Calculated properties

Formula	Symmetry	Theory	Remark	Total magnetic moment per atom [Bohr magnetons per atom]
TlSe-type InGaSe2	-	r²SCAN	-	0.00
Y11Fe12C18	Pmm2, No. 25	r²SCAN	the magnetic order is undecided	0.49